DFT results

Cl diffusion along the Σ5 (210)[001] symmetric tilt grain boundary in fcc Au
functional: PBEsol
remark: the same calculation in r2SCAN missed its lab check; may depend on the cell's width
migration energy of the Cl–vacancy pair on Au sites along [1-20]: 0.92 eV
Cl interstitial(cy) migration barrier along [001]: 0.56 eV
Cl interstitial(cy) migration barrier along [1-20]: 0.53 eV